Formula & Space group & System & Method & Remark & Result \\
\hline
CaSr$_2$(1 1 0) slab & I4/mmm & 8.7 Å film & r2SCAN meta-GGA & - & mean nearest-neighbour (NN) spacing 4.008 Å; film thickness (nucleus to nucleus) 6.048 Å; minimum distance between any two atoms 3.930 Å \\
Co$_2$Rh$_2$Ru & P3m1 & $\mathrm{Fe_{Co}}$ (next to 12 Co), 6.25% Fe & DFT (PBEsol) & - & density of electronic states g(E) within roughly 0.4 eV on either side of the Fermi level 1.269 states/eV per atom; spin polarization near the Fermi level -6.31 %; total spin magnetic moment of the cell 26.22 Bohr magnetons; maximum spin magnetic moment on a single atom 2.563 Bohr magnetons \\
Sn$_3$TaS$_8$ & P-3m1 & $\mathrm{Se_{S}}$ (site 4 of 4), 1 in 24 & optB88-vdW & - & density of electronic states g(E) within roughly 0.4 eV on either side of the Fermi level 0.199 states/eV per atom \\
CuInHf2O6 & R3 & neutral In-on-Hf antisite (site 1 of 2), 40-atom cell, from the pure elements & BEEF-vdW & doubtful: it includes the strain energy of another functional's geometry & E$_f$ 5.9 eV \\
Ga$_2$Ru$_3$La$_5$ & I2$_1$3 & neutral $\mathrm{Ru_{La}}$ (4-fold site), 40-atom cell, from the pure elements & DFT (PBEsol) & doubtful & E$_f$ 2.2 eV \\
Ce$_2$Si$_7$(1 1 0) slab & Cmmm & 22.8 Å film & r2SCAN meta-GGA & doubtful: the average over energy may be far from the value at the Fermi level itself, and can even change the other way & density of electronic states g(E) within roughly 0.2 eV on either side of the Fermi level 0.783 states/eV per atom \\
Al$_4$GaInSb$_2$As$_4$ & Cm & - & r2SCAN+D3(BJ) & doubtful: it includes the strain energy of another functional's geometry & E$_{form}$ -0.4 eV atom⁻¹ \\
Ga$_9$Zn$_3$Sr & P-1 & neutral $\mathrm{Sr_{i}}$, 26-atom cell, from the pure elements & WC & doubtful: it includes the strain energy of another functional's geometry & E$_f$ 0.2 eV \\
monoclinic wolframite-type copper(II) tungstate(0 0 1) slab & - & 5.0 Å film & AM05 & not the ground state; doubtful: the smearing may have much effect on the result & net magnetic moment μ 0.0 μ_B/atom \\
CoMn$_2$Ba$_3$O$_9$ & R3m & - & vdW-DF-C09 & - & density of electronic states g(E) within roughly 0.4 eV on either side of the Fermi level 0.436 states/eV per atom; maximum spin magnetic moment on a single atom 2.383 Bohr magnetons \\
RuFeCa$_2$Ba$_4$Se$_{12}$ & C2/m & - & PET-OMat-S (machine-learned potential) & - & Debye temperature Θ$_D$ from the average sound velocity 187.8 K \\
Sc4HfCu5 & P4/mmm & - & DFT (PBEsol) & without LO-TO splitting & highest-frequency Γ mode without LO–TO splitting 242 cm⁻¹ \\
Cu$_2$Pt$_7$ & P-31m & - & r2SCAN meta-GGA & - & V/N 15 Å^3/atom \\
AgTl2CrCl6 & C2/m & (010) surface, 13.8 Å film & DFT (PBEsol) & - & VBM depth below vacuum 6.2 eV \\
RuZr$_6$Te$_2$ & P-62m & - & rMS-RPBEl & - & V/N 22 Å^3/atom \\
Mn$_2$SSe$_2$ & R-3m & - & HSE06 hybrid DFT & doubtful: it includes the strain energy of another functional's geometry & E$_{form}$ -0.7 eV atom⁻¹ \\
ScTaO4 & P2/m & neutral Sc vacancy, 24-atom cell, from the pure elements & r2SCAN+D3(BJ) & - & E$_f$ 14.5 eV \\
Sn$_2$Pd$_4$MgSr & R-3m & - & DFT (PBEsol) & - & density of electronic states g(E) within roughly 0.2 eV on either side of the Fermi level 0.446 states/eV per atom; Hill-averaged shear modulus G$_H$ 32.29 GPa; aggregate Young's modulus Y (VRH) 85.24 GPa; elastic tensor component C$_{11}$ 166.2 GPa; elastic tensor component C$_{12}$ 86.37 GPa; elastic tensor component C$_{13}$ 50.35 GPa \\
Mo$_2$Ba$_4$S$_7$O & C2/m & - & HSE06 hybrid DFT & doubtful: a missing or small moment may come from starting with too little spin, or none & density of electronic states g(E) within roughly 0.4 eV on either side of the Fermi level 0.307 states/eV per atom \\
ordered Mg$_{0.25}$Cd$_{0.75}$Te & Pmm2 & $\mathrm{Hg_{Cd}}$ (site 1 of 2), 1 in 12 & r2SCAN meta-GGA & - & length of lattice vector a 4.625 Å; b 9.238 Å; c-axis lattice parameter 6.532 Å; ⟨d$_{NN}$⟩ (dopant site, 4-fold coordination) 2.848 Å; ΔV/V (per-atom volumes) 0.056 % \\
HgCs & P-1 & $\mathrm{Al_{Hg}}$ (7-fold site), 1 in 16 & r2SCAN meta-GGA & - & length of lattice vector a 7.260 Å; b 7.637 Å; c-axis lattice parameter 7.674 Å; ⟨d$_{NN}$⟩ (dopant site, 2-fold coordination) 2.694 Å; ΔV/V (per-atom volumes) -0.152 % \\
Cs$_2$P$_3$ & Fmmm & - & evGW0@r2SCAN & - & calculated bandgap 2.2 eV \\
SnRh$_5$(0 1 0) slab & Cmmm & 11.6 Å film & DFT (PBEsol) & - & vacuum work function 5.1 eV \\
Bi$_2$Te$_3$SeCl$_8$ & P1 & - & HSE06+D3 & - & alloy formation enthalpy from the P-1 parent compounds BiTe$_2$Cl$_4$ and BiSe$_2$Cl$_4$ -7.049 meV per atom \\
Th$_2$S$_2$SeH$_2$ & R-3m & - & r2SCAN+D3(BJ) & - & calculated bandgap 3.0 eV \\
Hf2SnS4Se2 & P3m1 & neutral S vacancy (site 3 of 4), 36-atom cell, from the pure elements & GAM & doubtful: it includes the strain energy of another functional's geometry & E$_f$ 0.9 eV \\
ScFrSe$_2$ & P6$_3$/mmc & $\mathrm{P_{Se}}$, 1 in 16 & r2SCAN meta-GGA & - & length of lattice vector a 4.075 Å; c-axis lattice parameter 16.73 Å; ⟨d$_{NN}$⟩ (dopant site, 3-fold coordination) 2.677 Å; ΔV/V (per-atom volumes) -0.030 % \\
LiCl$_2$(1 0 0) slab & P-1 & 17.5 Å film & HISS & - & calculated E$_g$ (direct) 5.084 eV \\
ordered Pb$_4$SnSe$_{2.5}$Te$_{2.5}$ & P1 & $\mathrm{Br_{Se}}$ (site 3 of 5), 1 in 10 & DFT (PBEsol) & - & length of lattice vector a 4.467 Å; b 7.633 Å; c-axis lattice parameter 18.13 Å; ⟨d$_{NN}$⟩ (dopant site, 6-fold coordination) 3.217 Å; ΔV/V (per-atom volumes) 0.730 % \\
Pt$_5$Ta$_4$ & I4/mmm & - & DFT (PBEsol) & - & E$_{form}$ -0.5 eV atom⁻¹ \\
ScLuO$_2$(11-20) slab & R-3m & 3.5 Å film & DFT (PBEsol) & - & specific surface energy 1.1 J m-2 \\
Au$_2$Cs$_3$I & P4/mmm & neutral $\mathrm{v_{Cs}}$ (next to 4 Au, 6 Cs and 4 I), 24-atom cell, from the pure elements & MS-B86bl & doubtful: it includes the strain energy of another functional's geometry & E$_f$ 2.1 eV \\